DFT results

We ran HSE06 on La₃ScO₆ (P2₁/c, no. 14) and found that its computed energy gap is 5.9 eV.